First-principles data

Ca$_{2}$MgPd$_{2}$ in Immm; r2SCAN meta-GGA; lowest zone-center optical phonon frequency (negative if imaginary): 94.91 cm⁻¹
La$_{4}$NiPt$_{3}$Si$_{4}$ in C2; r2SCAN meta-GGA; lowest zone-center optical phonon frequency (negative if imaginary): 65.12 cm⁻¹